tetragonal Rb5RhSO2 (P4/mmm, #123) by PBEsol => single-crystal elastic constant C44 7.12 GPa, maximum site-projected spin moment 1.306 Bohr magnetons, Poisson's ratio from the Hill-averaged bulk and shear moduli 0.303, longitudinal sound speed in the polycrystalline material 3.246 km s⁻¹, transverse wave speed cT in a polycrystalline solid 1.724 km s⁻¹, Debye temperature from elastic constants 183.0 K
monoclinic La2Ni4Sb2CN (C2/m, #12), -1.5% uniaxial strain along [010] by HSE06 => calculated band gap 0.00 eV
monoclinic C3H9ClPb (P21/m, #11) by rVV10 => lowest zone-center optical phonon frequency (negative if imaginary) 13.22 cm^-1
tetragonal Ce2AsCl2I (P4mm, #99), +1% uniaxial strain along [001] by LAK => total magnetic moment per atom 0.33 μB/atom
cubic ordered IrAl0.5Ga0.5 (Fm-3m, #225) by r²SCAN (remark: doubtful: the average over energy may be far from the value at the Fermi level itself, and can even change the other way) => D(E) averaged from about 0.2 eV below to about 0.2 eV above EF 0.391 states/eV per atom, Fermi velocity averaged over the Fermi surface 3.673 10⁵ m/s
InSe, sheet, +0.8% uniaxial strain along a shortest lattice vector by r²SCAN (remark: doubtful) => direction-averaged hole mass mh (harmonic mean) 4.438 m₀
rhombohedral LiIrSn2O6 (R3, #146) by HSE06 (remark: without LO-TO splitting) => maximum zone-center phonon frequency (no LO-TO splitting) 692 cm^-1
cubic CoNi5Te8 (F-43m, #216) by SevenNet-l3i5 (machine-learned potential) => longitudinal sound speed in the polycrystalline material 3.962 km s⁻¹, transverse wave speed cT in a polycrystalline solid 1.640 km s⁻¹, Debye temperature from elastic constants 197.6 K
TaVW6 (Cmmm) by r²SCAN => V/N 15.8 Å³/atom
tetragonal PtFe6Ni7 (P4/mmm, #123) by PBEsol => V/N 11.2 Å³/atom
cubic Li2PtIn (F-43m, #216) by r²SCAN => bulk modulus B 78 GPa
trigonal ScHf3C2Te2 (P3m1, #156) by vdW-DF-cx => D(E) averaged from about 0.2 eV below to about 0.2 eV above EF 0.312 states/eV per atom